Simulation summary

- gas-phase reaction TiMeCl3 → TiCl3 + Me: PBE0-D3(BJ) bond dissociation enthalpy at 298 K 213.1 kJ/mol, entropy of reaction at 298 K and 1 bar 154 J/(mol K)
- F on O's site in amorphous InGaZnO4 (cooled at 270 K/ps), at an O site originally bonded to Ga at 1.84 Å, Zn at 2.05 Å, In at 2.14 Å, Zn at 2.18 Å: HSE06 (relaxed in HSE06) (remark: a learned potential made the glass; not checked against measurements; one site in one model) O-vacancy filling reaction energy vs. ½F₂ (q_empty = 0, q_filled = +1, EF at CBM, favorable below zero) -4.32 eV, O-vacancy filling reaction energy vs. ½F₂ (q_empty = +2, q_filled = +1, EF at CBM, favorable below zero) -5.56 eV
- CH₃CH₂CH₂(ads) → CH₃CH₂CH(ads) + H(ads) on the Ir(211) surface: harmonic transition-state theory on optB88-vdW//rev-vdW-DF2 (remark: the same calculation in rev-vdW-DF2 missed its lab check on barriers) 200 °C forward rate constant, log10(k/s⁻¹) 12.6, 300 °C forward rate constant, log10(k/s⁻¹) 12.7, 400 °C forward rate constant, log10(k/s⁻¹) 12.8, log10 of the backward rate constant in site⁻¹ s⁻¹ at 300 °C and unit coverages 7.6
- bare CoSi2(111), ending in a Si-Co-Si trilayer, surface Si atom (bonded to 3 Co and 3 Si, and to C of the adsorbate; 0.1 Å below the adsorbate-free surface's top heavy atom; one of 2 alike) beside intact adsorbed hexafluorobutadiene, coverage 0.91 per nm²: r2SCAN on r2SCAN+rVV10 geometries (remark: at best metastable, as a reacted form is lower) Q_Bader of Si (ground state) 0.94 e, Bader charge of Si with the core hole (hole charge included) -0.10 e
- Cl dopant at the O site of amorphous In-Ga-O with cation ratio In:Ga = 3:1, n-type limit (EF at the CBM), chemical potentials set by ½Cl₂ and ½O₂, original first shell of the O site: Ga at 1.97 Å, In at 2.12, 2.19 and 2.32 Å: HSE06 (relaxed in HSE06) (remark: a learned potential made the glass; not checked against measurements; one site in one model) charged-state formation energy (q = +1) 1.84 eV
- alpha-aluminum oxide (No. 167), defect pair of a carbon-for-oxygen substitution and a carbon-for-aluminum substitution, charge -1, C1 symmetry, local vibrational mode: the highest of 3, shared by the defect's C and C: r2SCAN fractional contribution of one of the defect's two carbon atoms to the kinetic energy of the mode 0.50, mode kinetic energy fraction on the second of the defect's two C atoms 0.48, polar angle θ of the displacement relative to c (one C of the two in the defect) 89 °
- 3C-silicon carbide (No. 216), selenium-for-carbon substitution, defect charge +1, spin moment 1 μB, 1×10²⁰ defects per cm³, 300 K, BTE-RTA, phonon-electron scattering not included: r2SCAN + T-matrix and Boltzmann transport (remark: this method missed its lab check on dopants that give free carriers; the defect's scattering is probably a little low; leaves out scattering by the defect's spin or reorientation; may not be converged in the phonon mesh; sensitive to a small gap between the defect's levels) vibrational frequency below which modes carry 50% of the phonon heat flux 2.1 THz, phonon mean free path at 50% cumulative thermal conductivity 2400 nm
- HfO₂ (amorphous, 6.7 surface OH per nm²), surface O atom (bonded to O and 3 Hf; 4.6 Å below the adsorbate-free surface's top heavy atom; one of 2 alike) beside reacted XeF2 (split into Xe (with no bond to the surface) and 2 × F (on Hf)), surface coverage 0.84 nm⁻²: r2SCAN on r2SCAN+rVV10 geometries (remark: one small patch, and a learned potential made the glass; other products may be lower) Q_Bader of O (ground state) -0.68 e, spread of the O 1s initial-state shifts across like atoms (highest minus lowest) 0.29 eV
- low quartz (silicon dioxide), defect pair of an oxygen interstitial and an arsenic-for-silicon substitution, charge 0, spin 1/2, about C1 symmetry, nucleus: As with 5 O at 1.71 to 1.78 Å, part of the defect, 1.72 Å from the atom with the most spin: HSE06 (remark: the isotropic part lacks core polarization; in a test radical the isotropic part was over 25% off the all-electron value) ⁷⁵As A-tensor principal value closest to zero -144 MHz, intermediate-magnitude principal value of the ⁷⁵As hyperfine tensor -146 MHz, principal HFCC A(⁷⁵As), greatest in magnitude -154 MHz
- RhSi (Pnma), free-standing 0.32 nm thick (001) film, 4 atomic layers, both faces Si-terminated and cut 0.93 Å above the next Rh layer: r2SCAN (remark: the relaxation wasn't fully converged; magnetic here, unlike the bulk, perhaps spuriously) relaxed interlayer spacing d_1,2 (layers numbered from the top) 0.300 Å, relaxed interlayer spacing d_2,3 (layers numbered from the top) 1.087 Å, relaxed interlayer spacing d_3,4 (layers numbered from the top) 0.300 Å
- surface reaction SiF₃N(CH₃)₂_ads → N(CH₃)₂_ads + SiF₃_ads on TaSi₂(10-12), Si termination: rev-vdW-DF2 TS N···Si distance (bond cleavage) 1.90 Å, ν‡ (magnitude of the imaginary frequency, fixed slab) 63 1/cm, net adsorbate charge at the transition state from Bader analysis -0.50 e, zero-point energy correction to the forward activation energy -0.02 eV
- aqueous-phase attack of the HF₂⁻ ion that cleaves the Si–N bond of Si(NH₂)₃-NHSi(OH)₃ (a cluster representing silicon nitride), microsolvated by 3 extra waters, 1 mol/L etchant, associative route: LC-ωPBE-D3(BJ)/SMD//B3LYP-D4 (remark: this method missed its lab check) G_rel of the 3rd intermediate (adduct, T = 25 °C, zero at isolated reactants) -1.1 kJ/mol, free energy of the Si–N bond-breaking transition state TS4 relative to the isolated reactants at 25 °C 6.3 kJ/mol, G_rel of the product complex (25 °C, reference: infinitely separated reactants) -49.6 kJ/mol
- niobium phosphide (NbP) (No. 109), free-standing [110] NW (diameter 0.42 nm), modeled as a periodic Nb₂P₂ cell of 4 atoms: RPBE on rescaled r2SCAN geometries (remark: this method missed its lab check on elements' work functions; the relaxation wasn't fully converged) work function 4.28 eV
- FSG dielectric (SiOF) with [F] = 7 at.% (Si₃₆F₈O₆₈), one N2 molecule, transition-state structure in the ring of 8 Si and 8 O forming one cell's limiting constriction, whose centre lies 2.42 Å from the nearest atom of the undistorted network, shortest contact 2.73 Å from guest N to host O: r2SCAN+rVV10 (remark: the glass is a bond-switching model) highest harmonic frequency from the guest-only partial Hessian 2490 1/cm, harmonic vibrational frequency of the guest's 2nd highest mode with the glass atoms frozen 240 1/cm, 3rd largest harmonic wavenumber of the guest species with the host immobilized 210 1/cm, 4th highest harmonic normal-mode frequency of the gas species with the glass network fixed 120 1/cm, 5th highest harmonic normal-mode frequency of the gas species with the glass network fixed 110 1/cm
- isolated neutral Br–Pb atom pair, sign convention: + for a positive Pb end, state: lowest found: scalar-relativistic r2SCAN net electric dipole at a pair distance of 0.8 Å -3.27 D, net electric dipole at a pair distance of 0.9 Å -2.69 D, net electric dipole at a pair distance of 1 Å -2.41 D, net electric dipole at a pair distance of 1.1 Å -2.33 D, net electric dipole at a pair distance of 1.2 Å -2.36 D, net electric dipole at a pair distance of 1.3 Å -2.42 D
- H interstitial near the SiO₂/4H-SiC(1-100) interface, distance to interface 1 = 2.3 Å, in a-SiO₂, CN(O) = 1 at q = +1, CN(O) = 1 at q = -1: HSE06 (remark: one site in one model; the H stays a proton, with its electrons on the stack's own atoms; this method missed its lab check) C-13 isotropic hyperfine constant (A_iso) on the maximum-spin atom, charge state 0 107.2 MHz